Simulation summary

With HSE06 ΔSCF, we obtain for a Hf atom (bonded to 5 O at 1.94 to 2.13 Å; 4.3 Å into the amorphous HfO2 from the interface) in a stack of amorphous HfO2 on amorphous Al2O3 (remark: atoms' shifts narrowly missed their lab check; one small model of the interface; the frozen core made Hf's shifts 21% too large in test molecules) a Hf 4f CLS vs. mean BE inside a-HfO$_{2}$ of 0.00 eV.
Calculations on a Hf atom (bonded to 7 O at 2.05 to 2.23 Å; 1.8 Å into the amorphous HfO2 from the interface) in a stack of HfO2 on In-terminated InP(001) with HSE06 ΔSCF (remark: atoms' shifts narrowly missed their lab check; one small model of the interface; the frozen core made Hf's shifts 21% too large in test molecules) yield a Hf 4f CLS vs. mean BE inside a-HfO$_{2}$ of -0.27 eV.
With r²SCAN ΔSCF on HSE06 geometries, we obtain for a Hf atom (bonded to 6 O at 1.92 to 2.20 Å; 5.3 Å from the defect's centre; 1.2 Å into the monoclinic HfO2 from the interface) at interstitial H (charge +1; 1.5 Å into the amorphous SiO2 from the interface) in a stack of HfO$_{2}$ (monoclinic, (001) orientation) on SiO$_{2}$ (amorphous) (remark: atoms' shifts narrowly missed their lab check; one small model of the interface; the frozen core made Hf's shifts 21% too large in test molecules) an E$_{B}$(Hf 4f) − mean E$_{B}$(Hf 4f, interior of defect-free monoclinic HfO$_{2}$) of -0.05 eV.
With PBEsol ΔSCF on r²SCAN geometries, we obtain for an Ag$_{Hf}$ center in ordered Hf$_{0.5}$Zr$_{0.5}$O$_{2}$ (Pc) (polar orthorhombic phase, Hf and Zr in alternate (001) planes, charge -3, atom: Hf with 7 O at 1.95 to 2.27 Å, 3.7 Å from the defect) (remark: such values missed their lab check, which had only other elements; the frozen core may make Hf's shifts 10 to 20% too large) a ΔBE(Hf 4f) vs. defect-free bulk of -0.65 eV.
Calculations on a Hf atom (bonded to 7 O at 2.09 to 2.21 Å and 1 H at 2.46 Å; bonded to the added H; 4.0 Å into the orthorhombic Hf0.5Zr0.5O2 from the interface) at interstitial H (charge -1; 3.4 Å into the orthorhombic Hf0.5Zr0.5O2 from the interface) in a stack of (100)-oriented orthorhombic Hf$_{0.5}$Zr$_{0.5}$O$_{2}$ on amorphous SiO$_{2}$ with HSE06 ΔSCF (remark: atoms' shifts narrowly missed their lab check; one small model of the interface; the alloy is an ordered stand-in; the frozen core made Hf's shifts 21% too large in test molecules) yield a core-level Hf 4f binding-energy shift (relative to the mean line inside the orthorhombic Hf0.5Zr0.5O2 without the defect) of -0.26 eV.
Calculations on Si$_{Hf}$–C$_{O}$ in monoclinic HfO$_{2}$ (P2$_{1}$/c) (charge -2, on the O site with 4 Hf at 2.14 to 2.25 Å, atom: Hf with 6 O at 2.05 to 2.27 Å and 1 C at 2.27 Å, 2.3 Å from the defect) with PBEsol ΔSCF on r²SCAN geometries (remark: such values missed their lab check, which had only other elements; the frozen core may make Hf's shifts 10 to 20% too large) yield a ΔBE(Hf 4f) vs. defect-free bulk of -1.17 eV.
Calculations on a Hf atom (bonded to 7 O at 2.08 to 2.83 Å; 2.3 Å from the defect's centre; 3.0 Å into the amorphous HfO2 from the electrode's outer plane) at an O vacancy (4.3 Å into the amorphous HfO2 from the electrode's outer plane) in a stack of TiN(001)/amorphous HfO$_{2}$/TiN(001) with PBEsol ΔSCF on r²SCAN geometries (remark: atoms' shifts narrowly missed their lab check; one small model of the interface; the stack has a lower, rebuilt form; without the defect, a final state screened by an electron from the metal, up to 1 eV under the poorly screened one; a final state screened by an electron from the metal, up to 1 eV under the poorly screened one; the frozen core made Hf's shifts 21% too large in test molecules) yield a ΔE$_{B}$(Hf 4f) relative to the same atom in the defect-free system of -0.27 eV, a ΔE$_{B}$^initial(Hf 4f) vs. the same atom without the defect of -0.21 eV and a final-state term of ΔE$_{B}$(Hf 4f) relative to the same atom in the defect-free model of -0.06 eV.
Calculations on a Hf atom (bonded to 5 O at 2.02 to 2.19 Å, 1 F at 2.14 Å and 1 N at 2.19 Å; bonded to the added F; 2.2 Å into the amorphous HfO2 from the electrode's outer plane) at interstitial F (1.8 Å into the amorphous HfO2 from the electrode's outer plane) in a stack of metal-insulator-metal stack of amorphous HfO$_{2}$ and amorphous SiO$_{2}$ with TiN(001) electrodes (oxygen excess of 1.7 nm⁻²) with r²SCAN ΔSCF (remark: atoms' shifts narrowly missed their lab check; one small model of the interface; includes a wider rearrangement of the stack; without the defect, a final state screened by an electron from the metal, up to 1 eV under the poorly screened one; a final state screened by an electron from the metal, up to 1 eV under the poorly screened one; the frozen core made Hf's shifts 21% too large in test molecules) yield a ΔE$_{B}$(Hf 4f) relative to the same atom in the defect-free system of 0.46 eV.
With r²SCAN ΔSCF on HSE06 geometries, we obtain for a Hf atom (bonded to 6 O at 2.02 to 2.29 Å; 2.2 Å from the defect's centre; 5.0 Å into the amorphous HfO2 from the interface) at an O vacancy (charge +2; 5.8 Å into the amorphous HfO2 from the interface) in a stack of amorphous HfO2 on amorphous InGa3Zn2O8 (remark: atoms' shifts narrowly missed their lab check; one small model of the interface; the frozen core made Hf's shifts 21% too large in test molecules) a Hf 4f binding energy shift relative to the average inside the defect-free amorphous HfO$_{2}$ of 0.18 eV.
With HSE06 ΔSCF, we obtain for a Hf atom (bonded to 5 O at 1.99 to 2.25 Å; 2.0 Å from the defect's centre; 2.7 Å into the amorphous HfO2 from the interface) at an O vacancy (charge 0; 4.2 Å into the amorphous HfO2 from the interface) in a stack of HfO$_{2}$/Si(001) interface (remark: atoms' shifts narrowly missed their lab check; one small model of the interface; the frozen core made Hf's shifts 21% too large in test molecules) a ΔE$_{B}$(Hf 4f) relative to the same atom in the defect-free system of -0.71 eV.
With HSE06 ΔSCF, we obtain for a Hf atom (bonded to 5 O at 1.94 to 2.22 Å; 6.9 Å into the amorphous HfSiO4 from the interface) in a stack of HfSiO$_{4}$/Si(001) interface (remark: atoms' shifts narrowly missed their lab check; one small model of the interface; a final state kept from drawing electrons into an empty level; the frozen core made Hf's shifts 21% too large in test molecules) a Hf 4f CLS vs. mean BE inside a-HfSiO$_{4}$ of 0.03 eV.
Calculations on a Hf atom (bonded to 5 O at 2.05 to 2.20 Å and 1 W at 2.83 Å; 2.6 Å into the amorphous HfO2 from the electrode's outer plane) in a stack of W(110)/a-HfO$_{2}$/W(110) with LAK ΔSCF on r²SCAN geometries (remark: atoms' shifts narrowly missed their lab check; one small model of the interface; the stack has a lower, rebuilt form; the shift's zero is unsure by a few tenths of an eV; the frozen core made Hf's shifts 21% too large in test molecules) yield a Hf 4f peak shift toward higher binding energy from the average position in a-HfO$_{2}$ at 3 to 5.5 Å from the metal surface of -1.05 eV.
Calculations on a Hf atom (bonded to 5 O at 1.93 to 2.11 Å; 4.5 Å from the defect's centre; 1.5 Å into the amorphous HfO2 from the interface) at an O vacancy with added H (charge +1; 0.4 Å into the amorphous HfO2 from the interface) in a stack of a-HfO$_{2}$ on a-In$_{3}$GaZn$_{2}$O$_{8}$ with PBEsol ΔSCF on HSE06 geometries (remark: atoms' shifts narrowly missed their lab check; one small model of the interface; atoms move off their sites; the passivant doesn't stay bonded at the defect; the frozen core made Hf's shifts 21% too large in test molecules) yield a Hf 4f binding energy shift relative to the average inside the defect-free amorphous HfO$_{2}$ of -0.02 eV, an initial-state part of ΔE$_{B}$(Hf 4f) w.r.t. the mean E$_{B}$ of interior sites in amorphous HfO$_{2}$ with the defect absent of 0.06 eV and a Hf 4f final-state shift, referenced to the mean peak position in the interior of the pristine amorphous HfO$_{2}$ of -0.08 eV.
With r²SCAN ΔSCF, we obtain for a Hf atom (bonded to 6 O at 2.04 to 2.36 Å and 1 Pt at 2.73 Å; 2.5 Å into the monoclinic HfO2(010) from the electrode's outer plane) in a stack of monoclinic HfO2(010) between Pt(111) electrodes (remark: atoms' shifts narrowly missed their lab check; one small model of the interface; the shift's zero is unsure by a few tenths of an eV; the frozen core made Hf's shifts 21% too large in test molecules) a Hf 4f XPS chemical shift referenced to the average binding energy of sites 3 to 5.5 Å from the metal in monoclinic HfO$_{2}$(010) of -0.35 eV.